Simulation summary

- one N atom replacing one O atom in a-Ga2O3, charge +1, as N bonded to an O, with O bonded to Ga at 1.90 Å, Ga at 1.91 Å, and N bonded to Ga at 1.84 Å, Ga at 1.93 Å: r²SCAN (remark: a learned potential made the glass) r(O–N) 1.494 Å, highest harmonic vibrational frequency of the defect atoms (host fixed) 864 1/cm, Bader effective charge of that O -0.94 e, Bader effective charge of that N -0.86 e
- nitrogen incorporated in place of oxygen in an amorphous InGaZnO4 network quenched at 270 kelvin per picosecond, charge +1, as N bonded to an O, with O bonded to In at 2.14 Å, In at 2.42 Å, In at 2.61 Å, and N bonded to Ga at 1.92 Å, Zn at 2.01 Å, In at 2.08 Å: r²SCAN (remark: a learned potential made the glass; the holes would rather be in the valence band) r(O–N) 1.537 Å, highest harmonic vibrational frequency of the defect atoms (host fixed) 779 1/cm, Bader effective charge of that O -0.88 e, Bader effective charge of that N -0.91 e